Simulation summary

| compound | system | theory | lowest optical phonon frequency at Γ (imaginary shown as negative) [1/cm] |
|---|---|---|---|
| L12 scandium trialuminide | -1.5% biaxial strain in the (001) plane | DFT (PBE) | 233.3 |